Computed values

crystal, system, method, remark, shortest nonbonded distance from adsorbate H to surface Ti [Å], largest change in H-H bond length on adsorption [Å]
"H2 adsorbed on TiN(111), with a full layer of O in the places of the next N, and H on one O in three", "coverage 1.08 per nm², intact", r²SCAN+rVV10, an idealized termination, 3.47, 0.005